Calculated properties

Within G₀W₀@r2SCAN (with r2SCAN's spin-orbit coupling added), Mg₃Si₂Te₆ [P3̄1c, no. 163] is found to have a calculated least direct gap by G0W0 with spin-orbit coupling of 2.35 eV and a calculated excess of the least direct gap over the band gap by G0W0 with spin-orbit coupling of 0.00 eV.
Within G₀W₀@r2SCAN (with r2SCAN's spin-orbit coupling added), Bi₄TlK₅Se₂S₈ [R3̄m, no. 166] is found to have a calculated least direct gap by G0W0 with spin-orbit coupling of 1.09 eV and a calculated excess of the least direct gap over the band gap by G0W0 with spin-orbit coupling of 0.00 eV.
tetragonal inverse spinel zinc germanate was studied in G₀W₀@r2SCAN (with r2SCAN's spin-orbit coupling added), where its calculated least direct gap by G0W0 with spin-orbit coupling equals 4.37 eV and its calculated excess of the least direct gap over the band gap by G0W0 with spin-orbit coupling equals 0.04 eV.
Within G₀W₀@r2SCAN (with r2SCAN's spin-orbit coupling added), WHg₃O₅ [P3m1, no. 156] is found to have a calculated least direct gap by G0W0 with spin-orbit coupling of 2.42 eV and a calculated excess of the least direct gap over the band gap by G0W0 with spin-orbit coupling of 0.12 eV.
Within G₀W₀@r2SCAN (with r2SCAN's spin-orbit coupling added), AlLaCaO₄ [I4mm, no. 107] is found to have a calculated least direct gap by G0W0 with spin-orbit coupling of 5.85 eV and a calculated excess of the least direct gap over the band gap by G0W0 with spin-orbit coupling of 0.39 eV.
Within G₀W₀@r2SCAN (with r2SCAN's spin-orbit coupling added), Al₂GeS₄ [P3̄m1, no. 164] is found to have a calculated least direct gap by G0W0 with spin-orbit coupling of 3.09 eV and a calculated excess of the least direct gap over the band gap by G0W0 with spin-orbit coupling of 0.75 eV.
ZrHfSi₂O₈ [I4̄m2, no. 119] was studied in G₀W₀@r2SCAN (with r2SCAN's spin-orbit coupling added), where its calculated least direct gap by G0W0 with spin-orbit coupling equals 7.85 eV and its calculated excess of the least direct gap over the band gap by G0W0 with spin-orbit coupling equals 0.39 eV.
Sc2Se3 [R-3m] was studied in G₀W₀@r2SCAN (with r2SCAN's spin-orbit coupling added), where its calculated least direct gap by G0W0 with spin-orbit coupling equals 3.11 eV and its calculated excess of the least direct gap over the band gap by G0W0 with spin-orbit coupling equals 0.75 eV.
Within G₀W₀@r2SCAN (with r2SCAN's spin-orbit coupling added), SeS (selenium monosulfide) [R3̄, no. 148] is found to have a calculated least direct gap by G0W0 with spin-orbit coupling of 2.98 eV and a calculated excess of the least direct gap over the band gap by G0W0 with spin-orbit coupling of 0.00 eV.
GaAsO₄ (gallium arsenate) [Imma, no. 74] was studied in G₀W₀@r2SCAN (with r2SCAN's spin-orbit coupling added), where its calculated least direct gap by G0W0 with spin-orbit coupling equals 4.47 eV and its calculated excess of the least direct gap over the band gap by G0W0 with spin-orbit coupling equals 0.05 eV.
La₂KRbS₄ [Pnma, no. 62] was studied in G₀W₀@r2SCAN (with r2SCAN's spin-orbit coupling added), where its calculated least direct gap by G0W0 with spin-orbit coupling equals 4.12 eV and its calculated excess of the least direct gap over the band gap by G0W0 with spin-orbit coupling equals 0.01 eV.
Within G₀W₀@r2SCAN (with r2SCAN's spin-orbit coupling added), ThSe₂ (thorium diselenide) [P3̄m1, no. 164] is found to have a calculated least direct gap by G0W0 with spin-orbit coupling of 3.67 eV and a calculated excess of the least direct gap over the band gap by G0W0 with spin-orbit coupling of 0.35 eV.
Within G₀W₀@r2SCAN (with r2SCAN's spin-orbit coupling added), NbO₂ (niobium dioxide) [Pna2₁, no. 33] is found to have a calculated least direct gap by G0W0 with spin-orbit coupling of 1.19 eV and a calculated excess of the least direct gap over the band gap by G0W0 with spin-orbit coupling of 0.09 eV.
Ga8Al8GeSi3Sb8Te4 [P222] was studied in G₀W₀@r2SCAN (with r2SCAN's spin-orbit coupling added), where its calculated least direct gap by G0W0 with spin-orbit coupling equals 1.43 eV and its calculated excess of the least direct gap over the band gap by G0W0 with spin-orbit coupling equals 0.00 eV.
Within G₀W₀@r2SCAN (with r2SCAN's spin-orbit coupling added), AgBi2O2(PO4) [P21] is found to have a calculated least direct gap by G0W0 with spin-orbit coupling of 3.91 eV and a calculated excess of the least direct gap over the band gap by G0W0 with spin-orbit coupling of 0.02 eV.
Within G₀W₀@r2SCAN (with r2SCAN's spin-orbit coupling added), BeRh2S4 [Fd-3m] is found to have a calculated least direct gap by G0W0 with spin-orbit coupling of 1.11 eV and a calculated excess of the least direct gap over the band gap by G0W0 with spin-orbit coupling of 0.00 eV.